First-principles data

Calculations on monoclinic Br4Cl2ErLi2Rb in C2, no. 5 with r2SCAN+rVV10 yield a modulus of rigidity (G) of 8 GPa and a modulus of elasticity of 20 GPa. With r2SCAN, we obtain for SrTiN2 in P4/nmm a modulus of rigidity (G) of 56 GPa and a modulus of elasticity of 148 GPa.